Calculated properties

gaseous Ga(OAc)2, name: bis(acetato)gallium by ωB97M-V//ωB97X-D3(BJ) -> Ga 4s share of the orbital emptied by vertical ionization 40 %, O 2p share of the orbital emptied by vertical ionization 25 %, Ga 4p share of the orbital emptied by vertical ionization 24 %, share of the orbital emptied by vertical ionization that lies outside the free atoms' occupied shells 6 %, root-mean-square radius of the orbital emptied by vertical ionization 1.8 Å
gaseous Ga(O2CH), name: (formato)gallium by ωB97M-V//ωB97X-D3(BJ) -> Ga 4s share of the orbital emptied by vertical ionization 43 %, O 2p share of the orbital emptied by vertical ionization 35 %, Ga 4p share of the orbital emptied by vertical ionization 13 %, H 1s share of the orbital emptied by vertical ionization 5 %, root-mean-square radius of the orbital emptied by vertical ionization 1.9 Å
gaseous GaCl(NH3), name: amminechlorogallium by ωB97M-V//ωB97X-D3(BJ) -> Ga 4s share of the orbital emptied by vertical ionization 46 %, Cl 3p share of the orbital emptied by vertical ionization 30 %, Ga 4p share of the orbital emptied by vertical ionization 12 %, N 2p share of the orbital emptied by vertical ionization 7 %, root-mean-square radius of the orbital emptied by vertical ionization 2.0 Å
gaseous Ga(hfac), name: (hexafluoroacetylacetonato)gallium by ωB97M-V//ωB97X-D3(BJ) -> Ga 4s share of the orbital emptied by vertical ionization 59 %, O 2p share of the orbital emptied by vertical ionization 18 %, Ga 4p share of the orbital emptied by vertical ionization 12 %, root-mean-square radius of the orbital emptied by vertical ionization 1.8 Å
gaseous GaMe(OH), name: hydroxo(methyl)gallium by ωB97M-V//ωB97X-D3(BJ) -> Ga 4s share of the orbital emptied by vertical ionization 32 %, Ga 4p share of the orbital emptied by vertical ionization 28 %, C 2p share of the orbital emptied by vertical ionization 16 %, O 2p share of the orbital emptied by vertical ionization 11 %, share of the orbital emptied by vertical ionization that lies outside the free atoms' occupied shells 8 %, root-mean-square radius of the orbital emptied by vertical ionization 1.8 Å
gaseous Ga(NMe2)2, name: bis(dimethylamido)gallium by ωB97M-V//ωB97X-D3(BJ) -> Ga 4s share of the orbital emptied by vertical ionization 36 %, Ga 4p share of the orbital emptied by vertical ionization 30 %, N 2p share of the orbital emptied by vertical ionization 18 %, C 2p share of the orbital emptied by vertical ionization 4 %, share of the orbital emptied by vertical ionization that lies outside the free atoms' occupied shells 5 %, root-mean-square radius of the orbital emptied by vertical ionization 1.8 Å